DFT results

With DFT-LDA, we obtain for Pt2YCa (Fm-3m) an atomic volume of 19.7 Å³ per atom.
Calculations on Al2CuTi (Imm2) (keeping the CoCuAl2 lattice) with HSEsol yield a DOS near EF (about ±0.2 eV) of 0.597 states/eV per atom and a ⟨vF⟩ of 4.892 10⁵ m/s.
With DFT (PBEsol), we obtain for MgBeGeTe4 (I-4) a Debye temperature (elastic) of 198.5 K.
Calculations on Mo2Nb (Fmmm) with PET-OMAD-S (machine-learned potential) yield a B0 of 222 GPa.